DFT results

Crystal, Space group, System, Functional, Computed smallest direct gap [eV]
Ga5AlN6, "R3, no. 146", -2.4% biaxial strain in the (0001) plane, HSE06@PBE, 3.694